Simulation summary

At the r²SCAN level, a (210)-oriented surface of Ir₂Sc₂Ba₃O₁₂ (space group Pn-3m, #224) shows an E_surf of 1.3 J/m2.
At the r²SCAN level, a (0001)-oriented surface of InRe₃Y₂ (space group R-3m, #166) shows an E_surf of 1.4 J/m2.
According to r2SCAN+U, a (0001)-oriented surface of NiZrB₂O₆ (space group R-3, #148) has an E_surf of 1.0 J/m2.
According to r²SCAN, a (110)-oriented surface of MoGa₂O₆ (space group P4₂/mnm, #136) has an E_surf of 0.6 J/m2.
According to r²SCAN, a (100)-oriented surface of half-Heusler NiScSb (spin polarization neglected) (remark: may be polar) has an E_surf of 1.6 J/m2.
According to r²SCAN, a (091)-oriented surface of SiC (space group Pnnm, #58) has an E_surf of 2.8 J/m2. As measured, SiC (hexagonal, P63mc) has a mean surface energy of 3 J/m².
At the r²SCAN level, a (101)-oriented surface of ScDySe₃ (space group Pnma, #62) shows an E_surf of 0.6 J/m2.
According to r²SCAN, a (101)-oriented surface of CuCaLiSiS₄ (space group I-4, #82) has an E_surf of 0.5 J/m2.